Simulation summary

Crystal & Space group & Method & C$_{44}$ [GPa] & Hill-averaged Poisson ratio & Longitudinal sound speed in the polycrystalline material [km/s] & Isotropic aggregate V$_{S}$ [km/s] & Debye temperature (elastic) [K] \\
\hline
WIr2Al & P4/mmm & PET-MAD-S 1.6 (machine-learned potential) & 169.3 & 0.239 & 5.010 & 2.936 & 399.8 \\